Calculated properties

With GGA-PBEsol, we obtain for Hf incorporated on the Ti sublattice (HfTi) in Ti₂WGe₂ (P4/mbm) (1 out of 12) an electronic density of states near the Fermi level (within about 0.4 eV) of 0.436 states/eV per atom.
With v2-sregTM, we obtain for Nb₂TiMoC₄ (I4̄m2) an electronic density of states near the Fermi level (within about 0.4 eV) of 0.421 states/eV per atom.
With MS1, we obtain for Ta2PdC (R-3m) an electronic density of states near the Fermi level (within about 0.4 eV) of 0.537 states/eV per atom.
Calculations on W substituting for Ta in TaNbMo2C2 (P3m1) (1 in 4) with HSE06 hybrid DFT yield an electronic density of states near the Fermi level (within about 0.4 eV) of 0.309 states/eV per atom.
Calculations on Y₃Zr₂N₄ (P3̄m1) with HISS yield an electronic density of states near the Fermi level (within about 0.4 eV) of 0.309 states/eV per atom.
With r2SCAN meta-GGA, we obtain for a neutral Ag vacancy (VAg) (14-fold site) in Mg₂Sc₃Ag₃ (C2/m) (32-atom simulation cell) (remark: doubtful: the average over energy may be far from the value at the Fermi level itself, and can even change the other way) an electronic density of states near the Fermi level (within about 0.4 eV) of 0.794 states/eV per atom.
With r2SCAN meta-GGA, we obtain for TiNi₂Cu (Pmmn) an electronic density of states near the Fermi level (within about 0.4 eV) of 0.530 states/eV per atom.
With HSE06 hybrid DFT, we obtain for a neutral Al vacancy in TaWMo4Al2 (R-3m) (32-atom cell) an electronic density of states near the Fermi level (within about 0.4 eV) of 0.442 states/eV per atom.
With GAM, we obtain for Ir₃Fe₄ (I4/mmm) an electronic density of states near the Fermi level (within about 0.4 eV) of 0.810 states/eV per atom, a spin polarization around the Fermi energy of -10.15 % and a maximum site-projected spin moment of 2.950 μ_B.
With GFN1-xTB (tight binding), we obtain for a neutral S vacancy (VS) (site 7 of 8) in a sheet of SnTiNb₂S₈ (36-atom simulation cell) an electronic density of states near the Fermi level (within about 0.4 eV) of 0.689 states/eV per atom.
With GGA-PBEsol, we obtain for Mo incorporated on the Al sublattice (MoAl) in Zr₃AlC₂ MAX phase (1 out of 6) an electronic density of states near the Fermi level (within about 0.4 eV) of 0.359 states/eV per atom.
With HSE06 hybrid DFT, we obtain for PtAu₂Zn (P4/mmm) an electronic density of states near the Fermi level (within about 0.4 eV) of 0.147 states/eV per atom.